Calculated properties

Q: What does r2SCAN on r2SCAN+rVV10 geometries give for intact adsorbed 1,3-dimethylimidazol-2-ylidene on dehydrated amorphous SiO2 with strained, exposed Si sites and 1.4 free OH/nm² (coverage 0.69 × 10¹⁴ cm⁻²) (remark: one small patch, and a learned potential made the glass; the surface is metastable, as it has a lower form)?
A: The change in the vacuum energy level from the adsorbate-free to the adsorbate-covered surface is -1.49 eV.